DFT results

compound & space group & method & result \\
\hline
Nb5Te4 & I4/m & r²SCAN+rVV10 & width of the photon-energy interval showing hyperbolic behaviour 0.00 eV; CIELAB chroma 5; CIE L* 75; a* 0.00; b* component in CIE L*a*b* color space 5; lowest of the three principal plasma energies 2.53 eV \\
Zr6CoAl2 & P-62m & r2SCAN & width of the photon-energy interval showing hyperbolic behaviour 0.00 eV; CIELAB chroma 3; CIE L* 78; a* 3; b* component in CIE L*a*b* color space 0.00; lowest of the three principal plasma energies 2.20 eV \\
Zr2Se3 & R-3m & r²SCAN+D4 & width of the photon-energy interval showing hyperbolic behaviour 0.54 eV; CIELAB chroma 14; CIE L* 56; a* 12; b* component in CIE L*a*b* color space -7; lowest of the three principal plasma energies 1.02 eV \\
SrRhSn2 & Cmcm & r2SCAN & width of the photon-energy interval showing hyperbolic behaviour 0.00 eV; CIELAB chroma 1; CIE L* 69; a* 1; b* component in CIE L*a*b* color space -1; lowest of the three principal plasma energies 3.49 eV \\
Y2MgGa2 & P4/mbm & r2SCAN & width of the photon-energy interval showing hyperbolic behaviour 0.00 eV; CIELAB chroma 2; CIE L* 74; lowest of the three principal plasma energies 2.85 eV; plasmonic figure of merit −ε′/ε″ at 800 nm 0.22; power reflection coefficient at 800 nm 51 % \\
RbCuAu2 & P6/mmm & r²SCAN+rVV10 & width of the photon-energy interval showing hyperbolic behaviour 2.02 eV; CIELAB chroma 2; CIE L* 75; a* 1; b* component in CIE L*a*b* color space -2; lowest of the three principal plasma energies 2.73 eV \\
LuIn3 & Pm-3m & r2SCAN & width of the photon-energy interval showing hyperbolic behaviour 0.00 eV; CIELAB chroma 3; CIE L* 89; a* -1; b* component in CIE L*a*b* color space 3; lowest of the three principal plasma energies 6.69 eV \\
Sc2HfHg3C2 & P-3m1 & r²SCAN+rVV10 & width of the photon-energy interval showing hyperbolic behaviour 0.11 eV; CIELAB chroma 1; CIE L* 79; a* 1; b* component in CIE L*a*b* color space 0.00; lowest of the three principal plasma energies 2.22 eV \\
CaYGa2Si2 & P-6m2 & r2SCAN & width of the photon-energy interval showing hyperbolic behaviour 0.00 eV; CIELAB chroma 3; CIE L* 75; a* -1; b* component in CIE L*a*b* color space 2; lowest of the three principal plasma energies 3.58 eV \\
Hf4C3Cl2 & P-3m1 & r²SCAN+rVV10 & width of the photon-energy interval showing hyperbolic behaviour 0.33 eV; CIELAB chroma 14; CIE L* 59; a* 0.00; b* component in CIE L*a*b* color space 14; lowest of the three principal plasma energies 0.58 eV \\
BaPtP & P213 & r²SCAN+rVV10 & width of the photon-energy interval showing hyperbolic behaviour 0.00 eV; CIELAB chroma 3; CIE L* 70; a* -3; b* component in CIE L*a*b* color space 0.00; lowest of the three principal plasma energies 1.73 eV \\
CaBeGe & P4/nmm & r²SCAN+rVV10 & width of the photon-energy interval showing hyperbolic behaviour 0.21 eV; CIELAB chroma 5; CIE L* 73; a* -3; b* component in CIE L*a*b* color space -4; lowest of the three principal plasma energies 0.69 eV \\
K3Au5Cd2 & Cmmm & r2SCAN & width of the photon-energy interval showing hyperbolic behaviour 0.00 eV; CIELAB chroma 6; CIE L* 72; a* -5; b* component in CIE L*a*b* color space -4; lowest of the three principal plasma energies 3.08 eV \\
LiMo6S8 & R-3 & r2SCAN & width of the photon-energy interval showing hyperbolic behaviour 0.00 eV; CIELAB chroma 4; CIE L* 69; a* 2; b* component in CIE L*a*b* color space -3; lowest of the three principal plasma energies 1.70 eV \\
KBa3Bi4O12 & R-3m & r2SCAN & width of the photon-energy interval showing hyperbolic behaviour 0.00 eV; lowest of the three principal plasma energies 3.12 eV; plasmonic figure of merit −ε′/ε″ at 633 nm 0.00; plasma frequency anisotropy ω_p,mid/ω_p,max along the principal axes 0.81; mean imaginary relative permittivity ε″ due to interband transitions in the 800–2500 nm range 3.5 \\
AuGa & Pnma & r2SCAN & width of the photon-energy interval showing hyperbolic behaviour 0.00 eV; CIELAB chroma 0.00; CIE L* 89; a* 0.00; b* component in CIE L*a*b* color space 0.00; lowest of the three principal plasma energies 5.21 eV \\
ZrSn2 & Fddd & r²SCAN+rVV10 & width of the photon-energy interval showing hyperbolic behaviour 0.00 eV; CIELAB chroma 2; CIE L* 78; a* 0.00; b* component in CIE L*a*b* color space -2; lowest of the three principal plasma energies 4.55 eV \\
Cd7Sb2 & R-3m & r²SCAN+rVV10 & width of the photon-energy interval showing hyperbolic behaviour 0.00 eV; CIELAB chroma 1; CIE L* 92; a* 0.00; b* component in CIE L*a*b* color space 1; lowest of the three principal plasma energies 5.88 eV \\
BaPtGe & P213 & r2SCAN & width of the photon-energy interval showing hyperbolic behaviour 0.00 eV; CIELAB chroma 2; CIE L* 72; a* 0.00; b* component in CIE L*a*b* color space -2; lowest of the three principal plasma energies 2.43 eV \\
Ca3Au2Zn2P4 & P-3m1 & r²SCAN+rVV10 & width of the photon-energy interval showing hyperbolic behaviour 0.00 eV; CIELAB chroma 4; CIE L* 71; a* -4; b* component in CIE L*a*b* color space 0.00; solar absorptance of a flat surface 64 % \\
K2MgPd2 & P4/nmm & r2SCAN & width of the photon-energy interval showing hyperbolic behaviour 0.00 eV; CIELAB chroma 8; CIE L* 78; a* 0.00; b* component in CIE L*a*b* color space 8; lowest of the three principal plasma energies 1.90 eV \\
Hg2Cd & I4/mmm & r2SCAN & width of the photon-energy interval showing hyperbolic behaviour 0.00 eV; CIELAB chroma 9; CIE L* 89; a* 1; b* component in CIE L*a*b* color space 9; lowest of the three principal plasma energies 7.36 eV \\
NiSbTe & P3m1 & r²SCAN+rVV10 & width of the photon-energy interval showing hyperbolic behaviour 0.00 eV; CIELAB chroma 2; CIE L* 84; a* -1; b* component in CIE L*a*b* color space 2; lowest of the three principal plasma energies 4.42 eV \\
CaMgCd2 & Fm-3m & r2SCAN & width of the photon-energy interval showing hyperbolic behaviour 0.00 eV; CIELAB chroma 14; CIE L* 87; a* -1; b* component in CIE L*a*b* color space 14; lowest of the three principal plasma energies 6.13 eV \\
Sc4Se4S & C2/m & r2SCAN & width of the photon-energy interval showing hyperbolic behaviour 0.00 eV; CIELAB chroma 16; CIE L* 51; a* -6; b* component in CIE L*a*b* color space -15; lowest of the three principal plasma energies 2.58 eV \\
BaPt6B4 & P-3m1 & r2SCAN & width of the photon-energy interval showing hyperbolic behaviour 0.05 eV; CIELAB chroma 11; CIE L* 74; a* -2; b* component in CIE L*a*b* color space 10; lowest of the three principal plasma energies 3.97 eV \\
Zr2Al4C5 & R-3m & r²SCAN+rVV10 & width of the photon-energy interval showing hyperbolic behaviour 0.00 eV; CIELAB chroma 20; CIE L* 65; a* 10; b* component in CIE L*a*b* color space 17; lowest of the three principal plasma energies 1.11 eV \\
1T-TaSe2 & - & r2SCAN & width of the photon-energy interval showing hyperbolic behaviour 0.50 eV; CIELAB chroma 27; CIE L* 66; a* 9; b* component in CIE L*a*b* color space 26; lowest of the three principal plasma energies 1.82 eV \\
MgIn2 & P4/mmm & r2SCAN & width of the photon-energy interval showing hyperbolic behaviour 0.00 eV; CIELAB chroma 0.00; CIE L* 95; a* 0.00; b* component in CIE L*a*b* color space 0.00; lowest of the three principal plasma energies 7.07 eV \\
Zr6RuTe2 & P-62m & r2SCAN & width of the photon-energy interval showing hyperbolic behaviour 0.00 eV; CIELAB chroma 3; CIE L* 79; a* 0.00; b* component in CIE L*a*b* color space 3; lowest of the three principal plasma energies 2.14 eV \\
Sc6RhTe2 & P-62m & r²SCAN+rVV10 & width of the photon-energy interval showing hyperbolic behaviour 0.00 eV; CIELAB chroma 10; CIE L* 73; a* 6; b* component in CIE L*a*b* color space 8; lowest of the three principal plasma energies 1.50 eV \\
cubic perovskite SrPdH3 & - & r2SCAN & width of the photon-energy interval showing hyperbolic behaviour 0.00 eV; lowest of the three principal plasma energies 5.57 eV \\